formula & symmetry & case & functional & result \\
\hline
IrCo8 & I4/mmm & at 16 GPa & r2SCAN-L & DOS within ~0.2 eV of EF 1.109 states/eV per atom; spin polarization around the Fermi energy -54.48 %; maximum spin magnetic moment on a single atom 1.654 Bohr magnetons \\
Fe4ZnGa3 & R-3m & - & HSE06 hybrid DFT & DOS within ~0.2 eV of EF 0.291 states/eV per atom; spin polarization around the Fermi energy -38.14 %; maximum spin magnetic moment on a single atom 2.951 Bohr magnetons \\
SnAu2Sb & P4/mmm & under uniaxial strain of -0.8% in the [110] direction & revTPSS & DOS within ~0.2 eV of EF 0.435 states/eV per atom; mean carrier speed at the Fermi energy 11.60 10⁵ m/s; strain-induced change in total energy 0.936 meV atom⁻¹; axial stress under uniaxial loading (tensile positive) -1.507 GPa \\
Fe3Zn2Ge & R-3m & - & r2SCAN meta-GGA & DOS within ~0.2 eV of EF 0.668 states/eV per atom; spin polarization around the Fermi energy -56.81 %; maximum spin magnetic moment on a single atom 2.313 Bohr magnetons \\
CuLaO3 & Pm-3m & - & TM & DOS within ~0.2 eV of EF 0.227 states/eV per atom \\
PdMn2Hf3 & P4/mmm & biaxially strained by +2% in the (110) plane, cell otherwise fixed & SCAN+rVV10 & DOS within ~0.2 eV of EF 0.277 states/eV per atom \\
TaNb4Ru5 & P2/m & - & vdW-DF-cx & DOS within ~0.2 eV of EF 0.685 states/eV per atom \\
NiRhMnHf & F-43m & - & DFT (PBEsol) & DOS within ~0.2 eV of EF 0.833 states/eV per atom; mean carrier speed at the Fermi energy 3.548 10⁵ m/s; spin polarization around the Fermi energy -16.98 %; maximum spin magnetic moment on a single atom 3.591 Bohr magnetons \\